According to rev-vdW-DF2, an ordered monolayer of the carboxylic acid C7HF5O2 (R-COOH → RCOO* + ½ H2, R = pentafluorophenyl) on (111) face of bare silver (Γ = 2.78 molecules nm⁻², 1/cell) (remark: this kind of calculation missed its lab check; such tilts were far too large) has an off-normal tilt of the molecular chains of 48 °.
According to rev-vdW-DF2, an ordered monolayer of the thiol C12H26S (R-SH → RS* + ½ H2, R = dodecyl) on (0001) face of bare rhenium (Γ = 3.81 molecules nm⁻², 1/cell) (remark: this kind of calculation missed its lab check; such tilts were far too large) has an off-normal tilt of the molecular chains of 48 °.
According to rev-vdW-DF2, an ordered monolayer of the thiol C4H10S (R-SH → RS* + H*, R = butyl, H* on a surface anion) on clean β-Ga2O3(010) (Γ = 1.46 molecules nm⁻², 1/cell) (remark: this kind of calculation missed its lab check; such tilts were far too large) has an off-normal tilt of the molecular chains of 76 °.
At the rev-vdW-DF2 level, an ordered monolayer of the sulfonic acid C12H26O3S (R-SO3H → RSO3* + H*, R = dodecyl, H* on a surface anion) on unmodified ZrO2(001) in the monoclinic phase (Γ = 3.73 molecules nm⁻², 1/cell) (remark: this kind of calculation missed its lab check; such tilts were far too large) shows an off-normal tilt of the molecular chains of 49 °.
According to rev-vdW-DF2, an ordered monolayer of the aminosilane C10H17NSi (O-H* + R-SiMe2(NMe2) → O-SiMe2R* + HNMe2, R = phenyl) on hydroxylated α-Al2O3(1-102) with 4.1 terminal and 4.1 bridging OH per nm² (Γ = 2.05 molecules nm⁻², 1/cell) (remark: this kind of calculation missed its lab check; such tilts were far too large) has an off-normal tilt of the molecular chains of 74 °.
At the rev-vdW-DF2 level, an ordered monolayer of the sulfonic acid C4H10O3S (R-SO3H → RSO3* + ½ H2, R = butyl) on (111) face of bare nickel (Γ = 3.85 molecules nm⁻², 1/cell) (remark: this kind of calculation missed its lab check; such tilts were far too large) shows an off-normal tilt of the molecular chains of 44 °.
According to rev-vdW-DF2, an ordered monolayer of the carboxylic acid C5H10O2 (R-COOH → RCOO* + H*, R = butyl, H* on a surface anion) on clean MgO(100) surface (Γ = 3.79 molecules nm⁻², 1/cell) (remark: this kind of calculation missed its lab check; such tilts were far too large) has an off-normal tilt of the molecular chains of 62 °.
At the rev-vdW-DF2 level, an ordered monolayer of the aminosilane C15H35NSi (O-H* + R-SiMe2(NMe2) → O-SiMe2R* + HNMe2, R = undecyl) on 4H-SiC(0001), with one OH on each top Si atom (2.44 molecules per nm², 1 per cell) (remark: this kind of calculation missed its lab check; on the hexagonally stacked one of this polytype's two terraces; such tilts were far too large) shows an off-normal tilt of the molecular chains of 61 °.
At the rev-vdW-DF2 level, an ordered monolayer of the thiol C12H10S (R-SH → RS* + ½ H2, R = biphenyl-4-yl) on bare Co(0001) (3.17 molecules per nm², 1 per cell) (remark: this kind of calculation missed its lab check; such tilts were far too large) shows an off-normal tilt of the molecular chains of 46 °.